Calculated properties

Calculations on Cu2CoSn [F-43m] with SevenNet-0 (machine-learned potential) yield a formation energy of 0.07 eV/atom.

With r²SCAN, we obtain for Zr3As4 (zirconium arsenide) [I-43d] a formation energy of -1.08 eV/atom.